Computed values

Task: estimate the DFT (PBE) result for C2TaW3 in P6_3/mmc (under an applied pressure of 12 GPa).
Answer: density of states within about 0.4 eV of the Fermi energy 0.646 states/eV per atom